DFT results

[r2SCAN meta-GGA] Mo solute at the Σ9(221)[1-10] STGB in fcc Rh, solute on the Rh site 3.6 Å away from the interface plane, boundary area of 0.87 nm² per solute atom (remark: this method missed its lab check): segregation energy from a substitutional site in bulk Rh (negative if bound) = -0.17 eV